Calculated properties

compound; symmetry; theory; formation energy [eV/atom]
Ca2GdSiBr3; P4/mmm; r2SCAN; -1.62
NbLiN2; I41/amd; r2SCAN+rVV10; -1.18
V2CsSe2F; P4/mmm; r2SCAN; -1.66
MnZnF6; R-3; r2SCAN+U; -2.58
Cs2TeS3; Pnma; r2SCANh; -0.89
Ca5Ni2O8; Immm; r2SCAN+U; -2.46
PbSb; Fm-3m; optB86b-vdW; 0.09
CrBS3; R-3c; r2SCAN; -0.66